DFT results

Q: What does rVV10 give for PbZnS2 (space group Pmn21) (pressurized to 4 GPa)?
A: The wavenumber of the lowest-lying optical phonon at the Brillouin zone centre (negative if imaginary) is 26.56 cm⁻¹.

Q: What does MS-B86bl give for Ti3MoSi2 (space group Fmm2) (uniaxial strain ∥ [010]: +2%, transverse dimensions constant)?
A: The computed VBM–CBM gap is 0.0 eV.

Q: What does N12 give for HfSn2O6 (space group P-31m) (uniaxial strain ∥ [0001]: +2.4%, transverse dimensions constant)?
A: The computed direct gap Eg,dir is 3.053 eV.

Task: estimate the PBEsol result for BaAg5 (space group F-43m) (remark: without LO-TO splitting).
Answer: maximum zone-center phonon frequency (no LO-TO splitting) 208 cm⁻¹

Q: What does r2SCAN give for WGe2 (tungsten digermanide) (space group I4/mmm) (biaxially strained by -1% in the (001) plane) (remark: without LO-TO splitting)?
A: The maximum zone-center phonon frequency (no LO-TO splitting) is 271 cm⁻¹.

Task: estimate the SCAN result for SrAuZnSi2 (space group I-4m2).
Answer: volume 19 Å³/atom

Task: estimate the HSE06 result for Y2Pd2Ge (space group Immm) (remark: doubtful: it includes the strain energy of another functional's geometry).
Answer: formation energy from the elements -1.0 eV atom⁻¹

Task: estimate the PBEsol result for Li2InGaS4 (space group I-4) (remark: without LO-TO splitting).
Answer: maximum zone-center phonon frequency (no LO-TO splitting) 391 cm⁻¹